rutile TiO2 (P42/mnm) (+1.5% uniaxial strain along [001], other dimensions held) was studied in GFN1-xTB (tight binding), where its computed smallest direct gap equals 1.469 eV. When unstrained TiO2 (rutile, P42/mnm) is measured, the smallest direct gap is 3.2 eV.

zinc silicon nitride (R3m, rhombohedral) was studied in HSE03, where its computed band gap equals 1.6 eV.